Simulation summary

| crystal | space group | functional | remark | result |
|---|---|---|---|---|
| molybdenum trichloride oxide | P21/c, No. 14 | r2SCAN+rVV10//rev-vdW-DF2 | not checked against measurements; has imaginary modes; open d shells are described poorly without a U | ΔHf(298 K), harmonic, vs. Mo(s), O2(g, 1 bar) and Cl2(g, 1 bar) -1.402 eV atom⁻¹ |
| δ-Pd2Al3 | P-3m1 | RPBE//rev-vdW-DF2 | counts from a falsely ferromagnetic state of an element | ΔfH at T = 298 K within the harmonic approximation -0.749 eV atom⁻¹ |
| zirconium(I) bromide | R-3m, No. 166 | rev-vdW-DF2 | not checked against measurements; its phonons are doubtful | harmonic-phonon reaction enthalpy for formation from solid Zr and Br2 gas (298 K, 1 bar) -1.181 eV atom⁻¹ |
| TiP-type hafnium monophosphide | - | RPBE//rev-vdW-DF2 | not checked against measurements | enthalpy of formation at 298 K from solid Hf and black phosphorus (harmonic approximation) -1.281 eV atom⁻¹ |
| Th2S3-type dititanium trioxide | - | optB88-vdW//rev-vdW-DF2 | not checked against measurements | harmonic-phonon reaction enthalpy for formation from solid Ti and O2 gas (298 K, 1 bar) -3.156 eV atom⁻¹ |
| tetragonal Ni12P5 | - | RPBE//rev-vdW-DF2 | not checked against measurements; has imaginary modes | enthalpy of formation at 298 K from solid Ni and black phosphorus (harmonic approximation) -0.461 eV atom⁻¹ |
| Ta5N6 | P63/mcm, No. 193 | RPBE//rev-vdW-DF2 | not checked against measurements | harmonic-phonon reaction enthalpy for formation from solid Ta and N2 gas (298 K, 1 bar) -0.929 eV atom⁻¹ |
| D022 tantalum trialuminide | - | r2SCAN+rVV10//rev-vdW-DF2 | - | ΔfH at T = 298 K within the harmonic approximation -0.363 eV atom⁻¹ |
| Zr2Zn | I4/mmm, No. 139 | optB88-vdW//rev-vdW-DF2 | not checked against measurements; has imaginary modes | ΔfH at T = 298 K within the harmonic approximation -0.186 eV atom⁻¹ |
| CdI2-type cobaltous bromide | - | optB88-vdW//rev-vdW-DF2 | not checked against measurements; open d shells are described poorly without a U | harmonic-phonon reaction enthalpy for formation from solid Co and Br2 gas (298 K, 1 bar) -0.577 eV atom⁻¹ |
| τ-Ni23B6 | - | RPBE//rev-vdW-DF2 | not checked against measurements | ΔfH at T = 298 K within the harmonic approximation -0.188 eV atom⁻¹ |
| Zr5Al3 | I4/mcm, No. 140 | r2SCAN+rVV10//rev-vdW-DF2 | a lower electronic state may exist | ΔfH at T = 298 K within the harmonic approximation -0.437 eV atom⁻¹ |